Formula, Space group, Case, Theory, Volume per atom [Å3/atom]
MAX-phase Zr2InN, -, +1.5% [0001] uniaxial strain, GGA-PBEsol, 17
MnCo2Ni2, C2/m, -, MEAM (force field), 11
Li2PbGeS4, I-42m, -, r²SCAN, 21
ScAlN2, P-4m2, "biaxial ε∥ = +1%, (001) plane", SCAN, 12
CaAu2Ga3, P6/mmm, -, HSE, 19
ZrTiTa2Si2, P4mm, -, GGA-PBEsol, 17
KLiSe6At2, R3, -, r²SCAN, 38
LuOF, R-3m, -, GGA-PBEsol, 12